Calculated properties

Formula	Space group	Theory	Remark	Highest zone-center phonon [cm⁻¹]
BeMg<sub>3</sub>SeTe<sub>3</sub>	Amm2	PBEsol	without LO-TO splitting	442
Ni<sub>5</sub>Al<sub>4</sub>Ge	P4/mmm	HSE06	without LO-TO splitting	363
CoPtTi2Si4	Pm	MACE-MPA-0 (machine-learned potential)	doubtful: it relaxed to a cell whose proportions differ from the given one's by over 8%; without LO-TO splitting	337
Cs<sub>4</sub>HClBr<sub>2</sub>	P2/m	PBEsol	without LO-TO splitting	432
Cu<sub>5</sub>PtNi<sub>2</sub>	I4/mmm	SevenNet-l3i5 (machine-learned potential)	without LO-TO splitting	264
Li<sub>2</sub>AgAuSb<sub>4</sub>	P1	PET-MAD-S 1.6 (machine-learned potential)	without LO-TO splitting	295
Ti<sub>4</sub>CrN<sub>5</sub>	R-3m	PET-OMat-S (machine-learned potential)	without LO-TO splitting	563
La<sub>2</sub>HfSn<sub>2</sub>	Immm	PBEsol	without LO-TO splitting	173
BaAgIn<sub>6</sub>	P4/mmm	PET-OMAD-S (machine-learned potential)	without LO-TO splitting	174
Hf<sub>4</sub>Si<sub>2</sub>GeZn	P-6m2	HSE06	without LO-TO splitting	381
WMo4Ge3	I4/mcm	PET-MAD-S 1.6 (machine-learned potential)	without LO-TO splitting	309
UAsTe	I4/mmm	r²SCAN	doubtful; without LO-TO splitting	183